r²SCAN+rVV10 run on CdZnSe2 (R3m) finished: mean phonon frequency (Cd) = 105 cm-1, mean phonon frequency (Zn) = 136 cm-1, mean phonon frequency (Se) = 155 cm-1
DFT-r2SCAN run on ZnP3 (Pmmn), temperature: 300 K (remark: metallic, and in good metals electrons carry most of the heat; the lattice part leaves out scattering by electrons, so may be too high) finished: lattice thermal conductivity = 13 W/(m K), isotopically pure lattice thermal conductivity = 14 W/(m K), lattice thermal conductivity in 100 nm grains = 6.7 W/(m K), lattice thermal diffusivity = 6.8 mm²/s, isochoric heat capacity = 1.93 MJ/(m³ K), heat capacity weighted anharmonic linewidth percent of frequency = 1.2
DFT-r2SCAN run on rhodium(III) sulfide (R-3c), temperature: 300 K finished: cubic forces at classical thermal displacements percent of harmonic = 12, four phonon percent of heat carrying phonons scattering = 2, tunnelling percent of conductivity = 1
DFT-r2SCAN run on Mg3BN3 (P63/mmc) finished: strongest Raman line = 1072 cm-1, strongest Raman line percent of area = 62, strongest Raman line efficiency = 450 ×10⁻⁹ per cm per sr, total Raman efficiency = 720 ×10⁻⁹ per cm per sr, mean electronic permittivity = 3.84